DFT results

Zr3TaN [Pm-3m]; LDA; DOS near E$_{F}$ (about ±0.2 eV): 0.581 states/eV per atom; G$_{VRH}$: 88.73 GPa; Hill-averaged Young's modulus: 227.7 GPa; C11: 278.2 GPa; C12: 123.4 GPa; C44: 97.22 GPa
Ir$_{3}$Pd$_{3}$Ge$_{2}$Si [P$\bar{6}$, hexagonal]; rev-vdW-DF2; DOS near E$_{F}$ (about ±0.2 eV): 0.677 states/eV per atom